DFT results

With r2SCAN+rVV10, we obtain for RbHoMgBr₆ in P3̄1c an energy of formation of -1.96 eV per atom.
With r2SCAN meta-GGA, we obtain for the 119Sn Mössbauer resonance in Sr₄PdSn in C2/c an isomer shift against CaSnO3 or SnO2 (Sn) of 1.94 mm/s, a quadrupole splitting (Sn) of -0.85 mm/s, a field gradient Vzz (Sn) of 10.2 ×10²¹ V/m² and a field gradient's asymmetry (Sn) of 0.10.
Calculations on MgThUO₆ in P3̄1c with r2SCAN meta-GGA yield a mean Bader basin volume (Mg) of 4.7 Å³, a mean Bader basin volume (Th) of 18.6 Å³, a mean Bader basin volume (U) of 14.1 Å³ and a mean Bader basin volume (O) of 15.1 Å³.
Calculations on Zr₄Ru₃Pd in Pmmm with r2SCAN meta-GGA yield a resistivity times mean free path along worst axis of 14.7 ×10⁻¹⁶ Ω m².